Crystal, Symmetry, Case, Theory, Remark, Result, experiment
Sr2Cu, I4/mmm, -, mBEEF, -, mean density of states in a window of roughly ±0.2 eV centred on EF 1.000 states/eV per atom; mean Fermi speed 3.912 10⁵ m/s, -
cubic inverse perovskite Ba₃SnN, -, "point defect In_Sn, 1 in 8", HSE06, -, mean density of states in a window of roughly ±0.4 eV centred on EF 1.001 states/eV per atom, -
Ru₆Pt, "P-3m1, no. 164", -, PBEsol, -, mean density of states in a window of roughly ±0.4 eV centred on EF 0.882 states/eV per atom; Voigt–Reuss–Hill shear modulus 177.7 GPa; polycrystalline Young's modulus (Hill) 453.1 GPa; elastic stiffness coefficient c11 598.3 GPa; elastic stiffness coefficient c12 216.9 GPa; elastic stiffness coefficient c13 188.6 GPa, -
Cu2ZnSnS4, I-4, "Ir substituting for Sn, 1 in 4", optB88-vdW, doubtful, net spin magnetic moment per cell 0.995 Bohr magnetons; largest single-site spin moment (m_max) 0.450 Bohr magnetons, -
LaW₈C₉, "Cc, no. 9", middle pair, BEEF-vdW, -, mean density of states in a window of roughly ±0.4 eV centred on EF 0.380 states/eV per atom, -
Co₈Pt, "I4/mmm, no. 139", -, r2SCAN+rVV10, -, mean density of states in a window of roughly ±0.4 eV centred on EF 0.801 states/eV per atom; spin polarization near the Fermi level -66.50 %; largest single-site spin moment (m_max) 1.996 Bohr magnetons, -
MoRu₂Al, "P4/mmm, no. 123", "(110) facet, 8.4 Å film", r2SCAN, -, surface formation energy 2.7 J/m², -
MgLaAu₄Zn₂, "R-3m, no. 166", "point defect V_La[0], 32-atom cell, from the pure elements", PBEsol, -, formation energy E_f 4.3 eV, -
RbNaTeBr6, P312, "(11-20) surface, 11.0 Å film", r2SCAN, -, conduction band minimum below the vacuum level 5.2 eV, -
IrCoGa2, P4/mmm, "(110) surface, 4.2 Å film", HISS, doubtful: it includes the strain energy of another functional's geometry, surface formation energy 1.3 J/m², -
GaAs, P42/mnm, "(100) surface, 17.3 Å film", HSEsol, -, ionization energy 5.5 eV, "GaAs (F-43m): ionisation energy = 5.4 eV (single crystal, (100) face, 298 K, photoemission yield spectroscopy)"
SrSi2-type barium silicide, -, "(001) facet, 11.7 Å film", PBEsol, -, surface formation energy 0.8 J/m², -
niobium dicarbide, "P6₃/mmc, no. 194", -, RPA@r2SCAN, -, heat of formation 0.8 eV per atom, -
Al₃P₂As, "P2₁, no. 4", "point defect C_P (site 2 of 2), 1 in 16", HSE06, doubtful: it includes the strain energy of another functional's geometry, substitution energy E_sub 3.1 eV, -
LuSF, R-3m, "(11-20) surface, 3.9 Å film", HSE06, -, calculated minimum direct band gap 4.289 eV, -
Li₂VGeO₅, "P4/nmm, no. 129", "point defect Bi_Ge, 1 in 4", r2SCAN, -, cell length a 6.591 angstrom; unit-cell edge length c 4.598 angstrom; mean dopant-site bond length (CN = 4) 2.221 angstrom; volume change per atom 4.677 %, -
Fe₃Pt₂Ni₅, "P4/mmm, no. 123", "point defect Co_Ni (site 2 of 3), 20% Co", AM05, -, mean density of states in a window of roughly ±0.4 eV centred on EF 1.125 states/eV per atom; spin polarization near the Fermi level -44.14 %; net spin magnetic moment per cell 12.64 Bohr magnetons; largest single-site spin moment (m_max) 2.683 Bohr magnetons, -
SrNi₄O₈, "R-3m, no. 166", "point defect N_O (site 2 of 2), 1 in 16", HSE06, -, net spin magnetic moment per cell 3 Bohr magnetons; largest single-site spin moment (m_max) 1.713 Bohr magnetons, -
Zn₂SeTe, "I-42d, no. 122", "(110) facet, 18.6 Å film", PBEsol, -, surface formation energy 0.4 J/m², -
Pt₂Al₃, "P-3m1, no. 164", "point defect In_Al (6-fold site), 1 in 27", HSE06, -, mean density of states in a window of roughly ±0.4 eV centred on EF 0.161 states/eV per atom, -
Mg₂LaNbN₄, "Pmn2₁, no. 31", "point defect S_N (site 3 of 3), 1 in 16", HSE06, -, calculated widest DOS gap near the Fermi level EF 1.850 eV; calculated HOMO-LUMO energy gap ΔEHL 0.942 eV; net spin magnetic moment per cell 1 Bohr magnetons; largest single-site spin moment (m_max) 0.249 Bohr magnetons, -
Cd₃Zn₂S₂Te₃, "Imm2, no. 44", "(100) facet, 6.4 Å film", r2SCAN+rVV10, -, ionization energy 5.2 eV, -
Zr₃Pd₂Pt₂As₄, "Fmm2, no. 42", -, PBEsol, -, "hole effective mass (harmonic mean over directions) 0.501 m_0; E_mix (ref. Zr₃Pt₄As₄ and Zr₃Pd₄As₄, both I-42m) 0.331 meV/atom", -
SnPtO₄, "I4₁md, no. 109", "point defect Fe_Pt, 25% Fe", r2SCAN, -, cell length a 6.573 angstrom; unit-cell edge length c 6.349 angstrom; mean dopant-site bond length (CN = 6) 2.008 angstrom; volume change per atom -0.508 %, -